{"compound": "CH3CHOH adsorbed on Ru(0001) precovered with 1.9 (EtCp) per nm²", "system": "1.59 nm² cell", "method": "rev-vdW-DF2", "shortest interfacial C–Ru bond, adsorbate C to surface Ru [Å]": 2.14, "shortest interfacial H–Ru bond, adsorbate H to surface Ru [Å]": 1.98, "shortest interfacial O–Ru bond, adsorbate O to surface Ru [Å]": 2.26, "max. C-H bond length (adsorbate) [Å]": 1.16, "C-C bond length of the adsorbed species [Å]": 1.52, "intra-adsorbate C–O bond length [Å]": 1.49}